Simulation summary

With r²SCAN+rVV10, we obtain for a Cl atom (bonded to Mo, and to 3 Co of the surface; one of 2 alike) of intact adsorbed MoCl5 on bare Co(0001) (coverage 1.19 per nm²) (remark: at best metastable, as a reacted form is lower) a bonded Cl–Mo distance of 2.52 Å, a length of the shortest bond from chlorine to surface cobalt of 2.40 Å, a distance from Cl to the farthest surface Co atom bonded to it of 2.57 Å and a height above the topmost non-hydrogen atom of the adsorbate-free surface of 2.1 Å.
Calculations on Hf(Si) in β-silicon nitride (total magnetic moment 1 μB for q = -1 and 0 μB for q = -2) with DD-r²SCAN (remark: such values missed their lab check) yield a vertical defect-to-conduction-band transition energy, initial charge -2 of 2.90 eV and a vertical PL energy, valence band hole captured by the defect at q = -2 of 4.06 eV.
Calculations on the reaction O-SiH3* + H2O → O-SiH2(OH)* + H2 (co-reactant's ligand exchange; following O-H* + SiH3(NiPr2) → O-SiH3* + HNiPr2; the grafted Si is bonded to one O of the surface) on α-cristobalite SiO2(101) with 4.9 single silanols per nm² (1.63 nm² cell) with r²SCAN+rVV10 yield a transition-state interatomic distance of the Si–O bond made in the reaction of 1.77 Å, a transition-state interatomic distance of the H–O bond made in the reaction of 1.34 Å, a transition-state interatomic distance of the H–H bond made in the reaction of 1.04 Å, a R(O-H) in the transition-state geometry, shorter of the two bonds broken of 1.08 Å, a R(O-H) in the transition-state geometry, longer of the two bonds broken of 1.18 Å and a TS bond length of the Si–H bond that is cleaved of 1.76 Å.
Calculations on the reaction Si-Si + HF → Si-F + H-Si of one molecule with one Si-Si bond in amorphous Si52N56H16 (a model of Si-rich SiN:H at 13 at.% H concentration) (selected typical bond: 2.34 Å, target Si coordination: 3 N and 1 Si, leaving Si coordination: 3 N and 1 Si, angles to the bond at the leaving atom: 94°, 101°, 129°) with PBE0-D3(BJ) on r²SCAN+rVV10 geometries (remark: not checked against measurements; the glass is a bond-switching model) yield an energy of the pre-reaction complex relative to the gas-phase molecule and the bare glass of -0.25 eV.
With r²SCAN+rVV10 on r²SCAN geometries, we obtain for an excess Al atom in non-crystalline Al2SiO5 (q = +3, mean over supercells) (remark: not checked against measurements; a learned potential made the glass; a lower path may be missing) an effective migration barrier over 10 Å, measured from the lowest site of 3.00 eV.
Calculations on the reaction Cl* + H* → HCl(g) (recombinative desorption) at neighbouring atoms of two dimers in one row (Si-Cl and Si-H) on otherwise H-covered Si(001)-2×1, with one Sb atom as the first atom's partner in its dimer (no H on Sb, 2.36 nm² cell) with r²SCAN+rVV10 yield a ΔZPE of reaction (to separated products) of -0.08 eV.
Calculations on thin melt-quenched Al2O3 film on fcc Ir(110) (52 atoms/nm² layer, averaged over 2 samples, 125 Å² surface cell) with DFT-r2SCAN (remark: a learned potential made the layer) yield an average interfacial Ir-Al bond length (added atoms to substrate) of 2.88 Å and an average interfacial Ir-O bond length (added atoms to substrate) of 2.14 Å.
Calculations on the breaking of the Si-O bond of SiF2-O by HF under aqueous conditions in strained SiO2 modeled as the cyclic cluster SiF2O(SiH2O)2 (associative attack at 1 molar etchant, with 3 more water molecules included explicitly) with ωB97M-V/SMD//B3LYP-D4 (remark: this method missed its lab check; the change with temperature is unreliable) yield a Gibbs energy of activation at 80 °C taken as the largest increase from the reactants or any preceding minimum of 50.9 kJ/mol and a log10 k (Eyring, per bond, k in s⁻¹, 80 °C, 1 M etchant) of 5.3.
With harmonic transition-state theory on RPBE//rev-vdW-DF2, we obtain for PO_ads → O_ads + P_ads on Al3Ta(110), Al-terminated (remark: the saddle is mainly another motion than the bond's breaking) a base-10 logarithm of the forward reaction rate constant in s⁻¹ at 200 °C of 10.5, a base-10 logarithm of the forward reaction rate constant in s⁻¹ at 300 °C of 10.9, a base-10 logarithm of the forward reaction rate constant in s⁻¹ at 400 °C of 11.1 and a log10 of the reverse rate coefficient in s⁻¹ per surface site at 300 °C, for unit coverages of the reacting species of -0.5.
Calculations on O(i) in monoclinic zirconium dioxide (P21/c) (charge +1, spin 1/2, about C1 symmetry, nucleus: Zr with 8 O at 2.05 to 2.79 Å, 2.79 Å from the atom with the most spin) with DD-PBE0 on HSE06 geometries (remark: this charge is never the stable one; the isotropic part is numerically unsure by about 3 MHz; the isotropic part lacks core polarization) yield a ⁹¹Zr isotropic hyperfine coupling constant of -4.51 MHz.
With r²SCAN+rVV10, we obtain for O(P) in indium phosphide a net atomic charge of O from Bader analysis, defect charge state +1 of -1.25 e, a net atomic charge of O from Bader analysis, defect charge state 0 of -1.27 e and a net atomic charge of O from Bader analysis, defect charge state -1 of -1.28 e.
With optB88-vdW//rev-vdW-DF2, we obtain for isomerization of the cyclic adsorbate cyclo[C(CHC)CCCHCH]* to ring-opened CCHCHC(C)CHC* on Ru(0001) (remark: the same calculation in rev-vdW-DF2 missed its lab check) a barrier height from the adsorbed reactant to the transition state of 0.35 eV.
With RPBE//rev-vdW-DF2, we obtain for the reaction Ir(acac)(CO)2* + O* → Ir(CO)2* + CH3C(O)2CHC(CH3)O* on Ir(111) (acac: acetylacetonate) (remark: the path may rise further; only an estimate, as no saddle converged) an activation barrier with respect to the separately adsorbed reactants of 2.29 eV.
Calculations on the surface reaction SiH3N(CH3)2_ads → SiH2N(CH3)2_ads + H_ads on single-crystal Mo(111) with rev-vdW-DF2 (remark: it probably has a faster way to split) yield a stretched Si-H bond length in the TS geometry (bond breaking) of 2.13 Å, an imaginary frequency of the transition state (magnitude, rigid slab) of 324 cm⁻¹, a net Bader charge of the adsorbate at the transition state of -0.70 e and a ZPE difference between transition state and initial state of -0.03 eV.
With PBE0-D3(BJ)//ωB97X-D3(BJ), we obtain for the gas-phase dissociation InH(NMe2)2 → InH(NMe2) + NMe2 (remark: not checked against measurements) a bond dissociation energy at 0 K of 2.33 eV.
Calculations on a free-standing (101) slab of tetragonal (P42/nmc) HfO2 with 5 cation layers (top and bottom surfaces each with 6 H2O added per 45 Å², Miller indices of the 3.6 × 3.6 × 5.2 Å cell) with r²SCAN+rVV10 (remark: not checked against measurements; some molecules are loosely bound and turn easily; sensitive to the arrangement of H; the k-mesh can miss a band edge) yield an EA (bulk band edge, mean of both faces) of 0.46 eV.
With ωB97X-D3(BJ), we obtain for the gas-phase transition state leading from Pt(CH3)2 and SiH2Cl2 to the oxidative-addition product Pt(SiH2Cl)(CH3)2Cl (step 2 of the 2-step singlet mechanism) a Si–Cl separation for the bond that undergoes scission in the reaction of 2.46 Å, a Mayer bond order of the Si–Cl bond broken in the reaction of 0.57, a Pt-Si bond distance (bond that forms during the reaction) of 2.30 Å, a Mayer bond order for the platinum–silicon bond established in the course of the reaction of 0.82, a Pt-Cl bond distance (bond that forms during the reaction) of 2.40 Å and a Mayer bond order for the platinum–chlorine bond established in the course of the reaction of 0.47.
With PBEsol ΔSCF on r²SCAN+rVV10 geometries, we obtain for a C atom (in CH3Zn; bonded to 3 H and Zn) of reacted ZnMe2 (split into CH3Zn (on Si) and CH3 (on Si)) on Si(100)-(2×1) with the dangling bond of every dimer atom saturated by one H (at a coverage of 0.85/nm²) (remark: not checked against measurements; other products may be lower; a charge-transfer final state, so the main line may lie higher) a core-level C 1s binding-energy shift (relative to C bonded to 3 H and Zn in gaseous ZnMe2) of -1.06 eV.
With LAK on r²SCAN geometries, we obtain for a Ga atom (bonded to 4 O; 3.70 Å from the defect) at an O vacancy (charge +2; the missing O was bonded to 1 In, 1 Ga and 2 Zn; nearest metals Zn at 1.7 Å, Zn at 2.1 Å, Ga at 2.3 Å, In at 2.7 Å and Zn at 3.1 Å) in amorphous In-Ga-Zn oxide (In:Ga:Zn = 1:1:4) (remark: such values missed their lab check; a learned potential made the glass) a ⁷¹Ga quadrupolar coupling constant C_Q of 16.8 MHz.
With r²SCAN+rVV10, we obtain for the CH2F2/NiSi(010) adsorption system, bare substrate, Pnma axes with b < a and b < c (coverage 0.89 per nm², reacted: split into CH2F (on Si) and F (on Si), 1 C-F bond opened) (remark: not checked against measurements; the thin slab distorts; the surface is metastable, as it has a lower form; other products may be lower) an E_ads for reactive adsorption from the gas phase (negative if exothermic) of -2.95 eV.
With r²SCAN-D4//ωB97X-D3(BJ), we obtain for gaseous ZrCp(OH)2 (name: (cyclopentadienyl)dihydroxozirconium) (remark: not checked against measurements) a vertical IP of 6.02 eV and an adiabatic ionization energy of 5.98 eV.
With r²SCAN+rVV10, we obtain for AlMe2(OiPr) adsorbed on bare RuAl(110) (coverage 1.00 per nm², intact) (remark: this method missed its lab check; counts from the monomer, though the vapour can be largely dimers; at best metastable, as a reacted form is lower in r2SCAN+rVV10) a ΔE_ads (negative means binding) of -2.82 eV.
Calculations on gaseous SiCl3(Me-amd) (name: trichloro(N,N'-dimethylacetamidinato)silane) with B2GP-PLYP-D3(BJ)//ωB97X-D3(BJ) (remark: not checked against measurements) yield a vertical IP of 8.97 eV, an adiabatic ionization energy of 8.55 eV, an EA_adiab of 0.27 eV and a first VDE of the corresponding monoanion of 1.69 eV.
With ωB97M-V//r²SCAN+rVV10, we obtain for W(CO)6 on the fully Si–OH terminated 4H-SiC(0001) surface (undissociated, 1.02 molecules/nm²) (remark: not checked against measurements; an idealized termination) a ΔE_ads (negative means binding) of -0.45 eV.
With DFT-r2SCAN, we obtain for a Zn atom (neighbours O at 1.98, 2.03, 2.05 and 2.09 Å; H at 1.78 Å; nearest metal Zn at 2.85 Å; 1.78 Å from the defect) at interstitial H (charge 0; as H on metal; nearest metals Zn at 1.8 Å, In at 2.2 Å, In at 3.0 Å, Zn at 3.1 Å and Zn at 3.3 Å) in low-density amorphous InGaZnO4 (5.53 g/cm³) (remark: a learned potential made the glass; the structure isn't a minimum in HSE06; this form is never the stable one in HSE06) a s-orbital spin population in the atom's PAW sphere of -0.009 electrons, an on-site p spin magnetisation within the PAW radius of -0.001 electrons and a d-orbital spin population in the atom's PAW sphere of 0.052 electrons.
With DFT-HSE06, we obtain for H(Ge) in germanium a nearest-neighbour H–Ge distance, charge state -3 of 1.53 Å and an off-center distance of the H dopant, charge state -3 of 1.16 Å.
Calculations on AlMe3 adsorbed on AlN(0001), with OH on three in four of the top Al atoms and H2O on the rest (coverage 1.00 per nm², intact) with HSE06-D3//r²SCAN+rVV10 (remark: not checked against measurements; the slab has an unscreened polarization field; the surface is metastable, as it has a lower form) yield an Ead with ½ E(Al2Me6) as the gas-phase reference of -0.87 eV.
Calculations on the gas-phase dissociative ionization e⁻ + AlH(OSiMe3) → Al(OSiMe3) + H⁺ + 2 e⁻ with PBE0-D3(BJ)//ωB97X-D3(BJ) (remark: not checked against measurements) yield a thermochemical onset at 0 K of 15.11 eV.
With r²SCAN+rVV10, we obtain for BaTiO3 (bulk, tetragonal, P4mm) (at -3% biaxial strain in its (001) plane) (remark: not checked against measurements) an edge a of its 5-atom cell of 3.846 Å, an edge b of its 5-atom cell of 3.846 Å and an edge c of its 5-atom cell of 4.276 Å.
With RPBE on r²SCAN geometries, we obtain for dissolved Pt in TiC (Fm-3m) (rich limits set by the pure elements or spontaneous vacancies, ignoring other compounds) (remark: the same calculation in r2SCAN missed its lab check) a Ti-rich equilibrium activation enthalpy of diffusion via V_C, with its most stable site as the zero of energy of 3.07 eV and an activation energy for C-vacancy-mediated diffusion at equilibrium under C-rich conditions, referenced to the most stable site of 4.57 eV.
With DFT-HSE06, we obtain for an O2 molecule at an interstitial site in amorphous InGaZnO with an In:Ga:Zn ratio of 1:3:2 (at a site beside a void where it rests at charge 0 as a triplet O2 molecule, with O bonded to In at 2.39 Å, and O bonded to Zn at 2.41 Å) (remark: a learned potential made the glass; not checked against measurements, and a related check on crystals missed; one site in one model) a trap depth Ec − Et (0/2-) of 1.06 eV, a trap depth Ec − Et (0/-) of 1.26 eV and a trap depth Ec − Et (-/2-) of 0.86 eV.
Calculations on atomic Br adsorbed on fluorinated α-Al2O3(0001), with 15.3 bridging F per nm² (coverage 0.73 per nm²) with HSE06-D3//r²SCAN+rVV10 (remark: not checked against measurements) yield a ΔE_ads (negative means binding) of -0.19 eV and an adsorption energy E_ads, with ½ E(Br2) as the adsorbate reference of 0.96 eV.